DFT (r2SCAN) run on zinc-blende GaAs (F-43m), Sb migration by the interstitial mechanism, path: the lowest for long-range travel, charge +1 finished: migration energy = 0.91 eV
DFT (r2SCAN) run on Ru2Al3 (I4/mmm), C migration by the interstitial mechanism, at the highest saddle for diffusion in three dimensions, C next to 1 Ru and 3 Al finished: d_min(C-Ru) = 1.82 angstrom, d_min(C-Al) = 1.88 angstrom, d(C–nearest ideal Ru site) = 1.36 angstrom, carbon hopping distance = 1.54 angstrom
r2SCAN on HSE06 geometries run on zinc-blende SiGe (No. 216), Sn–H complex (Sn(Ge)–H(i)), an ordered alloy, charge 0, spin 1/2, about C3v symmetry, nucleus: Si with 4 Ge at 2.40 to 2.41 Å and 1 H at 2.53 Å, 5.93 Å from the atom with the most spin, mean of 3 alike (remark: this charge is never the stable one; sensitive to the k-mesh) finished: spin-up minus spin-down electron count in the atom's Voronoi cell = 0.023 electrons
RPBE on r2SCAN geometries run on NbB2 (No. 191), W diffusion via vacancies, substitutional on the Nb site, paired with V_Nb (remark: not checked against measurements) finished: vacancy–solute binding energy, positive for attraction = 0.16 eV